Simulation summary

compound	system	method	remark	result
non-crystalline In-Zn oxide of metal composition In:Zn = 1:3	O atom (bonded to 4 Zn at 1.97 to 2.00 Å), defect-free quenched configuration #7	r2SCAN with semicore states	such values missed their lab check; a learned potential made the glass	quadrupole coupling C_Q of ¹⁷O -2.08 MHz
non-crystalline In-Ga oxide of metal composition In:Ga = 1:2	O atom (bonded to 1 In and 3 Ga; 3.54 Å from the defect) at interstitial H (charge +1; as a hydroxyl; nearest metals Ga at 2.5 Å, In at 2.9 Å, In at 2.9 Å, Ga at 3.0 Å and Ga at 3.2 Å)	DFT (r2SCAN)	such values missed their lab check; a learned potential made the glass; the structure isn't a minimum in HSE06	quadrupole coupling C_Q of ¹⁷O 3.46 MHz; field-gradient asymmetry η 0.38